First-principles data

compound & case & functional & remark & Fermi level, counted upwards from the conduction band minimum, at which the ion takes two electrons and parts into a neutral O vacancy and a distant ion (charge +1) [eV] \\
\hline
low-density amorphous InGaZnO$_4$ (4.75 g/cm³) with one O atom replaced by Cl & average over sites & HSE06 & a learned potential made the glass; not checked against measurements; the sites that gave a value needn't be typical & -0.07 \\
fluorine incorporated in place of oxygen in an amorphous oxide of In, Ga and Zn in the atomic ratio 3:2:1 & O site, original bond lengths Ga–O 1.89 Å, Zn–O 1.94 Å, In–O 2.18 and 2.49 Å & r2SCAN & a learned potential made the glass; not checked against measurements; one site in one model & 1.00 \\